Calculated properties

crystal; case; method; remark; result
amorphous In-Ga-Zn oxide (In:Ga:Zn = 1:1:2); "In atom (bonded to 4 O; 3.83 Å from the defect) at interstitial H (charge -1; as a hydroxyl; nearest metals Zn at 2.3 Å, Zn at 2.4 Å, In at 2.5 Å, Zn at 2.8 Å and Zn at 3.1 Å)"; LAK on r2SCAN geometries; "such values missed their lab check, which had only other elements; a learned potential made the glass; metals trap two of the electrons, and in HSE06 such forms are almost never as stable as charge +1; the sign means little, as η is near 1"; quadrupole coupling C_Q of ¹¹⁵In -316 MHz
gas-phase dissociation ZrH(NHMe)3 → Zr(NHMe)3 + H; -; PBE0-D3(BJ)//ωB97X-D3(BJ); not checked against measurements; bond dissociation energy at 0 K 3.01 eV
amorphous SiBCN with 8% H (modelled as Si28B24N54C8H10); reaction B-N + HF → B-F + H-N of one molecule with one B-N bond, at one 1.43 Å bond picked as typical, with the attacked B bonded to 3 N, and the leaving N to 3 B at angles of 111° and 123° to the bond; r2SCAN on r2SCAN+rVV10 geometries; "not checked against measurements; the glass is a bond-switching model; this glass's gap and easiest reactions may be those of defects"; energy of the molecule beside the bond before it reacts (relative to the free gas and the empty glass) -0.70 eV
zincblende cadmium sulfide; substitutional Cu impurity at the Cd site (Cu_Cd); r2SCAN with HSE06 band edges; "a further charge may be stable; this method missed its lab check"; "highest stable charge 0.00 e; lowest stable charge -1 e"